DFT results

Task: estimate the PBEsol result for Ca4SbCl5 in Immm.
Answer: formation enthalpy -2.1 eV per atom

Task: estimate the r²SCAN result for KMoCl6 in R-3.
Answer: formation enthalpy -1.3 eV per atom

Task: estimate the PBEsol result for Hf3GeO8 in Pmmm.
Answer: formation enthalpy -3.0 eV per atom

Q: What does MACE-MPA-0 (machine-learned potential) give for SrYAgSe3 in Cmcm?
A: The formation enthalpy is -1.5 eV per atom.

Q: What does rMS-RPBEl give for Pb2Cd3STe4 in R3m?
A: The formation enthalpy is -0.4 eV per atom.

Task: estimate the LDA result for ordered NaCl0.75Br0.25 in Pm-3m (remark: doubtful: it includes the strain energy of another functional's geometry).
Answer: formation enthalpy -1.9 eV per atom

Task: estimate the vdW-DF-cx result for the Ca-Cu-In compound CaCu2In in P4/mmm.
Answer: formation enthalpy 0.0 eV per atom

Q: What does RPA@r²SCAN give for NbOsP in F-43m?
A: The formation enthalpy is -0.4 eV per atom.

Task: estimate the LDA result for Ga2AlBP4 in Amm2 (remark: doubtful: it includes the strain energy of another functional's geometry).
Answer: formation enthalpy -0.3 eV per atom

Task: estimate the BEEF-vdW result for MgZr3Ir2NiAl2 in Amm2.
Answer: formation enthalpy -0.7 eV per atom

Q: What does WC give for TiVC in Pmn21 (remark: doubtful: it includes the strain energy of another functional's geometry)?
A: The formation enthalpy is -0.6 eV per atom.

Q: What does r²SCAN give for LuNbS4 in I41/a?
A: The formation enthalpy is -1.4 eV per atom.

Task: estimate the r²SCAN result for SrMg2P2 in I4/mmm.
Answer: formation enthalpy -1.0 eV per atom

Task: estimate the PET-MAD-S 1.6 (machine-learned potential) result for the Ti-Nb-Cu compound Ti2NbCu6 in P6/mmm.
Answer: formation enthalpy -0.1 eV per atom

Task: estimate the LDA result for the Nb-Ir-Zn compound NbIrZn in P-62m (remark: doubtful: it includes the strain energy of another functional's geometry).
Answer: formation enthalpy -0.4 eV per atom

Task: estimate the LDA result for Cs2SeF2Cl4 in I4/mmm.
Answer: formation enthalpy -1.7 eV per atom